Hf0.5Zr0.5O2 on SiO2 (both amorphous), Zr atom (bonded to 8 O at 2.05 to 2.48 Å; 2.1 Å into the amorphous Hf0.5Zr0.5O2 from the interface) in a stack by PBEsol ΔSCF on HSE06 geometries (remark: atoms' shifts narrowly missed their lab check; one small model of the interface) -> Zr 3d CLS vs. mean BE inside a-Hf0.5Zr0.5O2 0.35 eV, initial-state Zr 3d CLS (vs. a-Hf0.5Zr0.5O2 interior average) 0.37 eV, total minus initial-state Zr 3d core-level shift (both relative to the mean line inside the amorphous Hf0.5Zr0.5O2) -0.02 eV
HfZrO4 in Pc, vacancy of O next to a vacancy of O, polar orthorhombic phase, Hf and Zr in alternate (001) planes, charge +2, on the O site with 2 Hf at 2.04 to 2.13 Å and 1 Zr at 2.17 Å and the O site with 2 Hf at 2.12 to 2.24 Å and 2 Zr at 2.15 to 2.26 Å, atom: Zr with 6 O at 2.04 to 2.24 Å, 2.2 Å from the defect by PBEsol ΔSCF on r2SCAN geometries (remark: such values missed their lab check, which had only other elements) -> change in zirconium 3d binding energy from its perfect-crystal value -0.79 eV